Sc2CrO6 in No. 15
functional: DFT (r2SCAN)
magnetic moment: 0.0 Bohr magnetons per atom

RbReO3 in Pm-3m
functional: DFT (r2SCAN)
remark: the magnetic order is undecided
magnetic moment: 0.0 Bohr magnetons per atom

NaCl-type scandium monoxide
functional: DFT (r2SCAN)
magnetic moment: 0.0 Bohr magnetons per atom

RbInH3 in No. 221
functional: DFT (r2SCAN)
magnetic moment: 0.0 Bohr magnetons per atom

SbF3 in C2/c
functional: r²SCAN+rVV10
magnetic moment: 0.0 Bohr magnetons per atom

K3MoO3(PO4) in C2/m
functional: DFT (r2SCAN)
magnetic moment: 0.0 Bohr magnetons per atom

RbWSbO6 in Ima2
functional: DFT (r2SCAN)
magnetic moment: 0.0 Bohr magnetons per atom

Au2Zn2Sb in No. 139
functional: DFT-PBEsol
magnetic moment: 0.0 Bohr magnetons per atom

CsRbBr6 in No. 4
functional: DFT (r2SCAN)
magnetic moment: 0.0 Bohr magnetons per atom

fluorite cerium dioxide
functional: r²SCAN+rVV10
magnetic moment: 0.0 Bohr magnetons per atom

Li3PH2 in Pmc21
functional: r²SCAN+rVV10
magnetic moment: 0.0 Bohr magnetons per atom

LiSi2N3 in Cmc21
functional: BEEF-vdW
magnetic moment: 0.0 Bohr magnetons per atom

KNa2Ag2Cl5 in No. 71
functional: DFT (r2SCAN)
magnetic moment: 0.0 Bohr magnetons per atom

LiCdIn in No. 51
functional: DFT (r2SCAN)
magnetic moment: 0.0 Bohr magnetons per atom

LiAgNb2O6 in No. 146
functional: r²SCAN+rVV10
magnetic moment: 0.0 Bohr magnetons per atom

LiPb2NdS4 in Cmmm
functional: r²SCAN+rVV10
remark: 4f moments left out
magnetic moment: 0.0 Bohr magnetons per atom

Li4RhH4 in No. 87
functional: DFT (r2SCAN)
magnetic moment: 0.0 Bohr magnetons per atom

Pt3CdGa2 in R3m
functional: DFT (r2SCAN)
magnetic moment: 0.0 Bohr magnetons per atom

L12 trinickel silicide
functional: DFT-PBE
magnetic moment: 0.0 Bohr magnetons per atom

SrZn2Al2 in I4/mmm
functional: DFT (r2SCAN)
magnetic moment: 0.0 Bohr magnetons per atom

BSeS in Aea2
functional: DFT (r2SCAN)
magnetic moment: 0.0 Bohr magnetons per atom

Li3Ga5Si2 in No. 115
functional: DFT (r2SCAN)
magnetic moment: 0.0 Bohr magnetons per atom

wurtzite boron phosphide in No. 186
functional: hybrid DFT (HSE06)
magnetic moment: 0.0 Bohr magnetons per atom

Ge4As3P5 in No. 8
functional: optB86b-vdW
magnetic moment: 0.0 Bohr magnetons per atom

Li2CoSi in No. 216
functional: DFT (r2SCAN)
magnetic moment: 0.0 Bohr magnetons per atom

lanthanum scandate in No. 161
functional: DFT (r2SCAN)
magnetic moment: 0.0 Bohr magnetons per atom

Ba2CdZnS4 in No. 8
functional: r²SCAN+rVV10
magnetic moment: 0.0 Bohr magnetons per atom

Ba2LaNbO6 in No. 12
functional: DFT (r2SCAN)
magnetic moment: 0.0 Bohr magnetons per atom

lead(IV) sulfide in No. 140
functional: DFT (r2SCAN)
magnetic moment: 0.0 Bohr magnetons per atom

LiCuCO3 in Cmcm
functional: r²SCAN+rVV10
magnetic moment: 0.0 Bohr magnetons per atom

In2Ta3S6 in Amm2
functional: DFT (r2SCAN)
magnetic moment: 0.0 Bohr magnetons per atom

silver(I,III) oxide in No. 180
functional: DFT (r2SCAN)
magnetic moment: 0.0 Bohr magnetons per atom